| Formula | Symmetry | System | Functional | Remark | Integrated spin magnetization in the atom's Voronoi volume [electrons] |
|---|---|---|---|---|---|
| polar orthorhombic hafnium oxide | Pca2_1 | defect pair of Hf-site Sr and an O monovacancy, charge +1, spin 1/2, on the O site with 3 Hf at a mean 2.10 Å, about C1 symmetry, nucleus: Hf with 7 O at 2.05 to 2.26 Å, 2.08 Å from the atom with the most spin | PBEsol on HSE06 geometries | this charge is never the stable one; the electron may be partly the host's own | -0.009 |